aqueous HF/HCl etching of the B–O bond of BF2-OSi(OH)3 (borosilicate glass cluster model), 3 extra explicit H2O, [preassociated etchant] = 1 M, associative alternative to the lowest-energy path found by LC-ωPBE-D3(BJ)/SMD//B3LYP-D4 (remark: this method missed its lab check; rough, as a constrained structure stands in for a saddle) => Gibbs free energy of activation ΔG‡ at 25 °C for the greatest climb from the reactants or any previously reached minimum 75.4 kJ/mol